First-principles data

When the (010) face of NiMoP in Pnma (film 10.9 angstroms in thickness) is calculated with HSE06, the density of states within about 0.2 eV of the Fermi level is 0.329 states/eV per atom.
We ran r²SCAN on the (001) face of FeB in Pnma (film 7.9 angstroms in thickness) and found that its density of states within about 0.2 eV of the Fermi level is 0.436 states/eV per atom, its spin polarisation near the Fermi level is -40.84 % and its largest spin moment on one atom is 2.441 μB.
We ran PBEsol on the (110) face of Hf8C2N3 in C2/m (film 11.0 angstroms in thickness) and found that its density of states within about 0.2 eV of the Fermi level is 0.629 states/eV per atom.
When the (110) face of Pt4Co in I4/m (film 12.9 angstroms in thickness) is calculated with r²SCAN, the density of states within about 0.2 eV of the Fermi level is 1.053 states/eV per atom, the spin polarisation near the Fermi level is -21.83 % and the largest spin moment on one atom is 2.219 μB.
We ran LDA on the (101) face of ZnY5Mg4 in P4/mmm (film 10.8 angstroms in thickness) and found that its density of states within about 0.2 eV of the Fermi level is 1.240 states/eV per atom.
We ran vdW-DF3-opt2 on the (11-20) surface of Si4C in R-3m (7.0 Å film) (remark: doubtful) and found that its density of states within about 0.2 eV of the Fermi level is 0.365 states/eV per atom.
When AuPtScMg in F-43m is calculated with MS0, the density of states within about 0.2 eV of the Fermi level is 0.442 states/eV per atom and the mean Fermi velocity is 8.788 10⁵ m/s.
We ran r²SCAN on a nanosheet of NiTeS in P3m1 (2-layer stack) and found that its density of states within about 0.2 eV of the Fermi level is 0.425 states/eV per atom.
We ran PBEsol on the (11-20) surface of YRhAl4Ge2 in R-3m (6.1 Å film) and found that its density of states within about 0.2 eV of the Fermi level is 0.458 states/eV per atom.
We ran r²SCAN on the (11-20) face of AlCr2C in R3m (film 4.2 angstroms in thickness) and found that its density of states within about 0.2 eV of the Fermi level is 0.450 states/eV per atom, its spin polarisation near the Fermi level is 8.47 % and its largest spin moment on one atom is 2.577 μB.
When a thin film exposing the (10-10) face of ZnPtSr (approximately 12 Å thick, indexed in the ordered unit cell, with Ba on the outermost Sr sites) is calculated with HSE06, the density of states within about 0.2 eV of the Fermi level is 0.235 states/eV per atom.
We ran r²SCAN on the (10-11) face of Ni3Ir2 in R-3m (film 9.1 angstroms in thickness) and found that its density of states within about 0.2 eV of the Fermi level is 1.088 states/eV per atom, its spin polarisation near the Fermi level is -38.80 % and its largest spin moment on one atom is 0.976 μB.